Calculated properties

cubic Cr$_7$Ge (space group Pm-3), +1% (111) biaxial strain
functional: DFT (r2SCAN)
calculated band gap: 0.00 eV

rhombohedral Ge$_2$MnTe$_4$ (space group R-3m)
functional: v2-sregTM
magnetic moment: 0.48 μB per atom